DFT results

At the r2SCAN + T-matrix and Boltzmann transport level, Ca_Zn in rhombohedral GaInO4Zn (R3m) (ordered host, 1×10²⁰ defects per cm³ in charge state 0) (remark: this method missed its lab check; the real, disordered material conducts heat much less well) shows a mode-averaged phonon-defect scattering rate at ν = 0.5 THz of 0.028 ns⁻¹, a mode-averaged phonon-defect scattering rate at ν = 1 THz of 0.37 ns⁻¹, a mode-averaged phonon-defect scattering rate at ν = 1.5 THz of 2.5 ns⁻¹, a mode-averaged phonon-defect scattering rate at ν = 2 THz of 5.5 ns⁻¹, a mode-averaged phonon-defect scattering rate at ν = 3 THz of 35 ns⁻¹ and a mode-averaged phonon-defect scattering rate at ν = 4 THz of 13 ns⁻¹.
At the HSE06 (partly with r2SCAN force constants) + T-matrix and Boltzmann transport level, O_C in 4H-CSi (P63mc) (4H structure, h site of the C sublattice, defect charge +2, 1 × 10^20 defects per cm³, scattering by free carriers omitted) (remark: the same calculation in r2SCAN missed its lab check on dopants that give free carriers; the defect's scattering is probably a little low) shows a mode-averaged phonon-defect scattering rate at ν = 2 THz of 0.15 ns⁻¹, a mode-averaged phonon-defect scattering rate at ν = 3 THz of 1.0 ns⁻¹, a mode-averaged phonon-defect scattering rate at ν = 4 THz of 5.4 ns⁻¹, a mode-averaged phonon-defect scattering rate at ν = 6 THz of 200 ns⁻¹, a mode-averaged phonon-defect scattering rate at ν = 8 THz of 51 ns⁻¹ and a mode-averaged phonon-defect scattering rate at ν = 12 THz of 63 ns⁻¹.
According to PBEsol (partly with r2SCAN force constants) + T-matrix and Boltzmann transport, Hf_Ga in beta-Ga2O3 (octahedral Ga site, +1 charge state, free-carrier scattering neglected, defect concentration 1×10²⁰ cm⁻³) (remark: the same calculation in r2SCAN missed its lab check on dopants that give free carriers; the defect's scattering is probably a little low; the longest shear waves are probably too slow) has a mode-averaged phonon-defect scattering rate at ν = 1 THz of 0.52 ns⁻¹.
At the r2SCAN + T-matrix and Boltzmann transport level, Al_Ga in GaN (N_defect = 1E+20 cm-3, zero defect charge) (remark: this method missed its lab check) shows a mode-averaged phonon-defect scattering rate at ν = 1 THz of 0.018 ns⁻¹, a mode-averaged phonon-defect scattering rate at ν = 1.5 THz of 0.091 ns⁻¹, a mode-averaged phonon-defect scattering rate at ν = 2 THz of 0.29 ns⁻¹, a mode-averaged phonon-defect scattering rate at ν = 3 THz of 1.5 ns⁻¹, a mode-averaged phonon-defect scattering rate at ν = 4 THz of 5.5 ns⁻¹ and a mode-averaged phonon-defect scattering rate at ν = 6 THz of 41 ns⁻¹.
At the r2SCAN + T-matrix and Boltzmann transport level, Sr_Al in corundum (Al2O3) (q = -1, Sr relaxed off-site, no electron–phonon scattering, defect density 1e20 cm⁻³) (remark: this method missed its lab check on dopants that give free carriers; the defect's scattering is probably a little low) shows a mode-averaged phonon-defect scattering rate at ν = 2 THz of 1.4 ns⁻¹, a mode-averaged phonon-defect scattering rate at ν = 3 THz of 17 ns⁻¹, a mode-averaged phonon-defect scattering rate at ν = 4 THz of 190 ns⁻¹, a mode-averaged phonon-defect scattering rate at ν = 6 THz of 150 ns⁻¹, a mode-averaged phonon-defect scattering rate at ν = 8 THz of 150 ns⁻¹ and a mode-averaged phonon-defect scattering rate at ν = 12 THz of 220 ns⁻¹.
According to HSE06 (partly with r2SCAN force constants) + T-matrix and Boltzmann transport, H_O in MgO (charge +1, defect conc. 1E20 cm-3, w/o free-carrier scattering) (remark: the same calculation in r2SCAN missed its lab check on dopants that give free carriers; the defect's scattering is probably a little low) has a mode-averaged phonon-defect scattering rate at ν = 2 THz of 0.38 ns⁻¹, a mode-averaged phonon-defect scattering rate at ν = 3 THz of 1.9 ns⁻¹, a mode-averaged phonon-defect scattering rate at ν = 4 THz of 5.2 ns⁻¹, a mode-averaged phonon-defect scattering rate at ν = 6 THz of 18 ns⁻¹, a mode-averaged phonon-defect scattering rate at ν = 8 THz of 55 ns⁻¹ and a mode-averaged phonon-defect scattering rate at ν = 12 THz of 97 ns⁻¹.
At the HSE06 (partly with r2SCAN force constants) + T-matrix and Boltzmann transport level, C_Si in zinc-blende Ge0.5Si0.5 (F-43m) (ordered host, 1×10²⁰ defects per cm³ in charge state 0) (remark: the same calculation in r2SCAN missed its lab check; the real, disordered material conducts heat much less well) shows a mode-averaged phonon-defect scattering rate at ν = 0.5 THz of 0.0017 ns⁻¹, a mode-averaged phonon-defect scattering rate at ν = 1 THz of 0.034 ns⁻¹, a mode-averaged phonon-defect scattering rate at ν = 1.5 THz of 0.24 ns⁻¹, a mode-averaged phonon-defect scattering rate at ν = 2 THz of 1.2 ns⁻¹, a mode-averaged phonon-defect scattering rate at ν = 3 THz of 25 ns⁻¹ and a mode-averaged phonon-defect scattering rate at ν = 4 THz of 68 ns⁻¹.
At the PBEsol (partly with r2SCAN force constants) + T-matrix and Boltzmann transport level, Ag_Al in AlN (charge -2, defect conc. 1E20 cm-3, w/o free-carrier scattering) (remark: the same calculation in r2SCAN missed its lab check on dopants that give free carriers; the defect's scattering is probably a little low; from a small supercell, whose images affect the defect strongly) shows a mode-averaged phonon-defect scattering rate at ν = 2 THz of 20 ns⁻¹, a mode-averaged phonon-defect scattering rate at ν = 3 THz of 210 ns⁻¹, a mode-averaged phonon-defect scattering rate at ν = 4 THz of 40 ns⁻¹, a mode-averaged phonon-defect scattering rate at ν = 6 THz of 87 ns⁻¹, a mode-averaged phonon-defect scattering rate at ν = 8 THz of 140 ns⁻¹ and a mode-averaged phonon-defect scattering rate at ν = 12 THz of 150 ns⁻¹.
According to PBEsol (partly with r2SCAN force constants) + T-matrix and Boltzmann transport, Zn on In's site in bixbyite In2O3 (Ia-3) (C2-symmetric In site, charge -1, no free-carrier scattering, 1e20 defects/cm³) (remark: the same calculation in r2SCAN missed its lab check on dopants that give free carriers; the defect's scattering is probably a little low) has a mode-averaged phonon-defect scattering rate at ν = 0.5 THz of 0.017 ns⁻¹, a mode-averaged phonon-defect scattering rate at ν = 1 THz of 0.25 ns⁻¹, a mode-averaged phonon-defect scattering rate at ν = 1.5 THz of 1.2 ns⁻¹, a mode-averaged phonon-defect scattering rate at ν = 2 THz of 3.4 ns⁻¹, a mode-averaged phonon-defect scattering rate at ν = 3 THz of 12 ns⁻¹ and a mode-averaged phonon-defect scattering rate at ν = 4 THz of 19 ns⁻¹.
According to r2SCAN + T-matrix and Boltzmann transport, Sc_C in cubic diamond (C) (charge +1, defect conc. 1E20 cm-3, w/o free-carrier scattering) (remark: this method missed its lab check on dopants that give free carriers; rough, as its electronic state depends on the k-points) has a mode-averaged phonon-defect scattering rate at ν = 4 THz of 260 ns⁻¹, a mode-averaged phonon-defect scattering rate at ν = 6 THz of 14 ns⁻¹, a mode-averaged phonon-defect scattering rate at ν = 8 THz of 260 ns⁻¹, a mode-averaged phonon-defect scattering rate at ν = 12 THz of 120 ns⁻¹, a mode-averaged phonon-defect scattering rate at ν = 16 THz of 170 ns⁻¹ and a mode-averaged phonon-defect scattering rate at ν = 24 THz of 150 ns⁻¹.